Simulation summary

Formula	Symmetry	Theory	Relative energy vs. the P63mc polymorph [meV/atom]
3C-SiC	F-43m	PBE+D3(BJ)	0.43